Simulation summary

1. hydrogenated amorphous silicon nitride (a-SiN:H, 20 at.% H, Si44N62H26 supercell), reaction Si-H + HF → Si-F + H2 of one molecule with one Si-H bond, at one 1.48 Å bond picked for a low transition state, with the attacked Si bonded to H at 1.48, N at 1.71, N at 1.76 and N at 1.79 Å, and the leaving H to 1 Si, with the molecule beside it, before it reacts: r2SCAN+rVV10 (remark: the glass is a bond-switching model) Si–H distance (attacked atom to leaving atom) 1.48 Å, interatomic distance from the attacked Si center to the F of the reacting molecule 4.11 Å, separation between the incoming molecule's F and the transferred H 1.00 Å, H(leaving)–H(transferred) distance 3.54 Å
2. amorphous hydrogenated silicon carbide (a-SiC:H) containing 42 at.% hydrogen (Si40C44H60 model), reaction Si-H + H2O → Si-OH + H2 of one molecule with one Si-H bond, at one 1.48 Å bond picked as typical, with the attacked Si bonded to H at 1.48, C at 1.87, C at 1.89 and C at 1.90 Å, and the leaving H to 1 Si, with the molecule beside it, before it reacts: r2SCAN+rVV10 (remark: the glass is a bond-switching model) Si–H distance (attacked atom to leaving atom) 1.48 Å, interatomic distance from the attacked Si center to the O of the reacting molecule 6.35 Å, separation between the incoming molecule's O and the transferred H 0.97 Å, H(leaving)–H(transferred) distance 5.62 Å
3. hydrogenated amorphous silicon carbonitride (SiCN:H) with 39% H (modelled as Si36N22C28H54), reaction Si-H + HF → Si-F + H2 of one molecule with one Si-H bond, at one 1.5 Å bond picked for a low product, with the attacked Si bonded to 1 H, 2 N and 1 C, and the leaving H to 1 Si, with the molecule beside it, before it reacts: r2SCAN+rVV10 (remark: the glass is a bond-switching model) Si–H distance (attacked atom to leaving atom) 1.52 Å, interatomic distance from the attacked Si center to the F of the reacting molecule 3.57 Å, separation between the incoming molecule's F and the transferred H 0.95 Å, H(leaving)–H(transferred) distance 1.44 Å